Q: What does TASK give for a Si vacancy near the SiO2/4H-SiC(0001) and (000-1) interfaces (Si-terminated (0001) 4H-SiC/SiO2 interface 1, site 5.8 Å from it on the 4H-SiC side, bonded to 4 C) (remark: one site in one model; shallow levels aren't counted; the defect moves or rebonds away from this site)?
A: The most stable defect charge state at the valence-band edge of 4H-SiC is 2 e and the thermodynamically stable charge state with the Fermi level at the 4H-SiC CBM is -3 e.

Q: What does B2GP-PLYP-D3(BJ)//ωB97X-D3(BJ) give for the gas-phase dissociative electron attachment e⁻ + SiPh → Si + Ph⁻ (remark: not checked against measurements)?
A: The 0 K thermochemical threshold energy is 2.54 eV.

Task: estimate the HSE06 on r²SCAN geometries result for an H atom (neighbours Ga at 1.67 Å (which has 4 O), Zn at 1.78 Å (3 O); nearest O at 2.58 and 2.62 Å) at an O vacancy holding one H (charge +1; as H on metal; the missing O was bonded to 2 Ga and 1 Zn; nearest metals Ga at 1.9 Å, Zn at 1.9 Å, Ga at 2.4 Å, Ga at 2.4 Å and Ga at 3.4 Å) in amorphous 2:1:1 indium-gallium-zinc oxide (remark: such values missed their lab check, which had only other elements; a learned potential made the glass).
Answer: ²H quadrupole coupling constant C_Q 0.074 MHz and quadrupolar asymmetry parameter ηQ 0.15

Q: What does HSE06-D3(BJ)//r²SCAN+rVV10 give for the etch step *TiF2 + HCl(g) → *TiF2-Cl + H (on 1 F) (HCl splitting its H-Cl bond) on fluorinated anatase TiO2(101), with 5.2 terminal F and 5.2 bridging F per nm² (1.16 nm² supercell) (remark: not checked against measurements)?
A: The reactant adsorption energy (negative if bound) is -0.23 eV and the energy of the same dissociation (from the separated reactants to its lowest product found, which may be bonded otherwise than in the equation) is 0.90 eV.